At the DFT (r2SCAN) level, Ba2AgCuBi2 [P-6m2] shows a lowest optical-branch frequency at the BZ center (negative for an imaginary mode) of 44.69 cm⁻¹. At the DFT (LDA) level, CdPd2Pt [P4/mmm] shows a Debye temperature from elastic wave velocities of 257.5 K. According to DFT-PBEsol, K2BiO3F [I4mm] (remark: without LO-TO splitting) has a top zone-centre optical mode of 598 cm⁻¹. At the DFT (r2SCAN) level, Hg2Pb3Se5 [R3m] shows an E_form of -0.36 eV per atom. According to r2SCAN-L, AsCuGaPd4 [P4/mmm] has a volume per atom of 15.4 A^3/atom. At the hybrid DFT (HSE06) level, As2NiSrTi [I-4m2] shows a lowest optical-branch frequency at the BZ center (negative for an imaginary mode) of 86.01 cm⁻¹. At the G0W0+BSE level, Mg2TiO4 [C2/m] shows a binding energy of the first direct exciton of 1.241 eV, a lowest bright exciton energy of 3.994 eV and an index of refraction at 589 nm (excitons included) of 1.988. Measurements on Mg2TiO4 (cubic, Fd-3m) find a refractive index of 1.959 (at 589 nm). At the QSGW level, LaO6PtSb [P312] shows a theoretical direct band gap of 5.456 eV. At the DFT (LDA) level, AsSeCl [P21/m] shows a lowest optical-branch frequency at the BZ center (negative for an imaginary mode) of 69.19 cm⁻¹. At the DFT (r2SCAN) level, AlMo2Ru [P4mm] shows a crystallographic density Dx of 9.002 g cm⁻³, a nearest-neighbor distance averaged over all atoms of 2.616 Å, a lattice parameter a of 3.120 Å, a c of 6.061 Å and an average Al-site bond length (14 nearest neighbors) of 2.851 Å. According to DFT-PBEsol, AgLaSe4Sr2 [P2/m] (at the lattice parameters of NaSr2LaSe4) has a lowest optical-branch frequency at the BZ center (negative for an imaginary mode) of -37.66 cm⁻¹, an average electronic part of the relative permittivity of 6.888 and a directionally averaged long-wavelength refractive index of 2.624. At the DFT (LDA) level, O8ScV2Y [I-4] ((001) in-plane biaxial strain of -1.5%) shows a volume per atom of 10.4 A^3/atom.